Crystal & Symmetry & Case & Functional & Result \\
\hline
monoclinic strontium bismuth oxide (SrBi$_{2}$O$_{4}$) & C2/m, #12 & (201) facet, Bi termination above O, from the bulk band edges & r2SCAN+rVV10 & E$_{vac}$ − E$_{CBM}$ 1.67 eV \\
tetragonal copper indium aluminum telluride (Cu$_{2}$InAlTe$_{4}$) & I-4, #82 & (110) facet, CuInTe$_{2}$ termination above Te, from the bulk band edges & r2SCAN+rVV10 & valence band maximum below the vacuum level 4.87 eV \\
trigonal manganese titanium oxide (Mn$_{2}$TiO$_{6}$) & P-31m, #162 & (10-10) facet, a half layer of MnO$_{2}$ termination above a half layer of MnO$_{2}$ and TiO$_{2}$ & r2SCAN+U & occupied surface-state energy relative to the VBM 0.62 eV; bulk CBM minus lowest unoccupied surface-state energy 0.15 eV; isotropic part of the surface stress tensor (positive for tension) -1.1 N/m \\
trigonal silver scandium sulfide (AgScS$_{2}$) & P-3m1, #164 & (10-11) facet, a half layer of Ag termination above S & DFT (r2SCAN) & isotropic part of the surface stress tensor (positive for tension) 0.4 N/m \\